Computed values

thallium platinum gold sulfide (TlPtAuS$_2$) (Pnma, #62) by r2SCAN+rVV10 → theoretical density 9.62 g/cm^3, energy above the convex hull of competing phases 43 meV per atom, cohesive energy E$_c$ 4.05 eV atom⁻¹
barium lanthanum arsenide (Ba$_5$La$_3$As$_6$) (R3, #146) by r²SCAN → theoretical density 5.70 g/cm^3, energy above the convex hull of competing phases 58 meV per atom, cohesive energy E$_c$ 4.25 eV atom⁻¹, electronic density of states at the Fermi level N(E$_F$) 0.54 per eV per atom
sodium copper vanadium selenide (NaCu$_2$VSe$_4$) (Cc, #9) by r2SCAN+rVV10 → theoretical density 4.55 g/cm^3, energy above the convex hull of competing phases 24 meV per atom, cohesive energy E$_c$ 3.84 eV atom⁻¹
vanadium manganese boride (VMnB$_3$) (Cmcm, #63) by r²SCAN → theoretical density 5.73 g/cm^3, cohesive energy E$_c$ 5.97 eV atom⁻¹, electronic density of states at the Fermi level N(E$_F$) 0.33 per eV per atom
Li$_2$O$_2$·2H$_2$O (Immm, #71) by r²SCAN → theoretical density 1.35 g/cm^3, energy above the convex hull of competing phases 113 meV per atom, cohesive energy E$_c$ 3.59 eV atom⁻¹
Be$_{11}$CP$_6$ (R3, #146) by r2SCAN+rVV10 → theoretical density 2.27 g/cm^3, energy above the convex hull of competing phases 76 meV per atom, cohesive energy E$_c$ 4.23 eV atom⁻¹
LaIF$_2$ (R$\bar{3}$m, #166) by r2SCAN+D4 → theoretical density 5.62 g/cm^3, energy above the convex hull of competing phases -29 meV per atom
CuAl2PN4 (Pmn21) by r²SCAN → theoretical density 4.23 g/cm^3, energy above the convex hull of competing phases -43 meV per atom, cohesive energy E$_c$ 5.20 eV atom⁻¹